Calculated properties

trigonal HgNpS2 (space group P-3m1); r²SCAN+rVV10; basal-plane hole effective mass 0.96 m_0; c-axis hole effective mass 0.31 m_0